With SG4, we obtain for W$_5$TaTi$_2$ (C2/m, monoclinic) (ε$_{biax}$ = +4.5% in the (001) plane) a V/N of 16.6 Å³ per atom.